Calculated properties

We ran Boltzmann equation in r2SCAN on orthorhombic radium iridium oxide (Ra2IrO5) [Pnma] (remark: without scattering by spins) and found that its ratio of the lattice thermal conductivity in r2SCAN at 300 K in the best direction to that in the worst is 2.18, its lattice thermal conductivity in r2SCAN at 300 K in the worst direction is 1.08 W/(m K) and its mean lattice thermal conductivity at 300 K by the Boltzmann equation in r2SCAN is 1.62 W/(m K).
When orthorhombic intermetallic BaNiAl4 [Cmcm] is calculated with DFT (r2SCAN), the reflectance at 58.4 nm by TDDFT is 2.8 %, the reflectance at 30.4 nm by TDDFT is 0.29 %, the depth of absorption at 58.4 nm by TDDFT is 21.5 nm and the depth of absorption at 30.4 nm by TDDFT is 81.5 nm.
When BeGeP2 [I-42d] is calculated with TASK, the computed excess of the least direct gap over the band gap in TASK is 0.51 eV.
We ran DFT (r2SCAN) on monoclinic magnesium cadmium zinc sulfide (MgCdZn2S4) [Pc] and found that its volume is 21.7 Å³ per atom.